Calculated properties

With r2SCAN, we obtain for Mo$_{3}$Cr$_{13}$ (Amm2, no. 38) a bulk modulus of 124 GPa.